monoclinic zirconium dioxide, F substitutional on O adjacent to a Nb substitutional on Zr (F(O)–Nb(Zr)), charge +1, spin 1/2, on the O site with 3 Zr at a mean 2.09 Å, about C1 symmetry, nucleus: Zr with 7 O at 2.05 to 2.26 Å, 3.4 Å from the atom with the most spin | HSE06 hybrid DFT (remark: hardly checked against measurements for such a metal; the isotropic part is numerically unsure by about 3 MHz; the isotropic part lacks core polarization) | principal ⁹¹Zr hyperfine value (smallest in size): -9.42 MHz | principal ⁹¹Zr hyperfine value (middle in size): -10.4 MHz | principal ⁹¹Zr hyperfine value (largest in size): -11.8 MHz